Calculated properties

| Crystal | System | Method | Remark | Result |
|---|---|---|---|---|
| β-Si$_{3}$N$_{4}$(10$\bar{1}$0) surface with NH$_{2}$ and NH densities of 4.5 and 4.5 per nm², after 4.5 HCl per nm² were adsorbed | 1.32 nm² cell | r2SCAN+rVV10 | - | mean Bader charge (added H bonded to 1 N) 0.46 e; mean H-N bond length (added H bonded to 1 N) 1.028 Å |
| 1H-MoTe$_{2}$ monolayer, free-standing, with one top-side Te point vacancy and one Ga atom | at the transition state for passing through | r2SCAN+rVV10 | - | height above the sheet's mid-plane -2.36 Å; Bader charge of Ga 0.37 e; Hirshfeld moment of Ga 0.07 μB; net spin moment 1 μB; shortest Ga-Te distance 2.48 Å; shortest Ga-Mo distance 2.65 Å |
| the aqueous equilibrium [MoO4]²⁻ + C7H6O3 ⇌ [MoO3(C7H4O3)(H2O)]²⁻ | ligand, in any protonation state: salicylate | ωB97M-V/SMD//B3LYP-D4 with 12 explicit outer waters plus a DLPNO-CCSD(T) correction found without them | not checked against measurements, and ωB97M-V/SMD's mean absolute error on binding constants is 2.5 log units | log10 of the equilibrium constant at 25 °C 5.5 |
| N-substituted o-ZrO$_{2}$ (Pca2₁, polar) with N on 3.12% of anion sites and compensating vacancies on 1.56% of O sites | (001) film at 0% biaxial strain, Zr32O61N2 cell, uniform polarization reversal with the polar and spacer layers swapping roles | PBEsol | the same calculation in r2SCAN+rVV10 missed its lab check; real films switch at far lower fields | intrinsic coercive field from the path's steepest slope (forward) 9.3 MV/cm; intrinsic coercive field from the path's steepest slope (backward) 5.0 MV/cm |